First-principles data

We ran PET-OMat-S (machine-learned potential) on Co2Nb3Ge4 (C2/m) and found that its lowest optical phonon at the zone centre (negative if imaginary) is 80.57 cm⁻¹.

We ran r2SCAN-L on Cr5MgO8 (F-43m) and found that its magnetic moment is 1.14 μB/atom.

We ran GAM on beta-Pt3Nb (-3.6% biaxial strain in the (010) plane) and found that its density of states within about 0.4 eV of the Fermi level is 0.542 states/eV per atom.

When ReLaRb2N4 (I-4) (on the lattice of K2LaReN4) is calculated with HSE06 (remark: doubtful: it relaxed to a cell whose proportions differ from the given one's by over 8%), the calculated smallest direct gap is 3.120 eV.